With RPBE ΔSCF on r²SCAN+rVV10 geometries, we obtain for a surface Ru atom (bonded to H, O and 9 Ru; 1.1 Å below the adsorbate-free surface's top heavy atom) beside reacted GeH4 (split into GeH3 (on Ru) and H (on Ru)) on O-precovered Ru(0001) (0.25 ML, hcp sites, 2×2) (coverage 0.99 per nm²) (remark: its lab check passed, but had no case like this; other products may be lower) a Ru 3d5/2 core-level binding energy relative to E$_{F}$ (calibrated against one experimental peak) of 280.04 eV and a XPS chemical shift of Ru 3d5/2 from the substrate component of 0.04 eV.
Calculations on a surface Ru atom (bonded to 6 Al and 4 Ru, and to C of the adsorbate; level with the adsorbate-free surface's top heavy atom; one of 2 alike) beside reacted CF (split into C (on Al and Ru) and F (on Al and Ru)) on RuAl(110) (clean surface) (coverage 1.00 per nm²) with r²SCAN ΔSCF on r²SCAN+rVV10 geometries (remark: its lab check passed, but had no case like this; its calibration, in a metal, may not carry over; other products may be lower) yield a Ru 3d5/2 core-level binding energy relative to E$_{F}$ (calibrated against one experimental peak) of 279.17 eV.